- HfO2 (space group Pca21), Mg on Hf's site next to a vacancy of O, charge +1, spin 1/2, on the O site with 3 Hf at a mean 2.10 Å, about C1 symmetry, nucleus: Hf with 7 O at 2.09 to 2.21 Å, 2.14 Å from the atom with the most spin: PBEsol on HSE06 geometries (remark: this charge is never the stable one; the electron may be partly the host's own; the isotropic part lacks core polarization) A_iso(¹⁷⁷Hf) -16.1 MHz, ¹⁷⁷Hf anisotropic hyperfine parameter b (A∥ = a + 2b) -0.58 MHz